Calculated properties

GaN, F$_{i}$-Fe$_{Ga}$ pair, charge -1, spin 5/2, about Cs symmetry, nucleus: Fe with 1 F at 1.95 Å and 4 N at 1.98 to 2.06 Å, part of the defect and with the most spin
functional: HSE06
remark: transition-metal guests' couplings missed their lab check; the orbital term is left out, and may be large
isotropic hyperfine constant a of iron-57: -17.3 MHz
anisotropic ⁵⁷Fe hyperfine coupling constant b (A∥ = a + 2b): 0.08 MHz